DFT results

CaScCu$_{2}$Ge$_{2}$ (space group P-3m1, trigonal) was studied in PBEsol, where its bulk resistivity at room temperature equals 40 μΩ-cm.

HfVB4 (space group Pmma) (2 + 2 superlattice) was studied in WC, where its near-Fermi-level density of states (DOS, window half-width ≈ 0.4 eV) equals 0.369 states/eV per atom.

Within Stillinger-Weber (force field), Hg$_{2}$Zn$_{4}$SeTe$_{5}$ (space group P3m1, trigonal) is found to have a min. optical phonon freq. at Γ (imag. as negative) of 22.59 cm⁻¹.

Within mBEEF, HfZrTi$_{2}$N$_{4}$ (space group Pmm2, orthorhombic) (remark: doubtful: it includes the strain energy of another functional's geometry) is found to have a ΔH$_{f}$ of -1.7 eV per atom.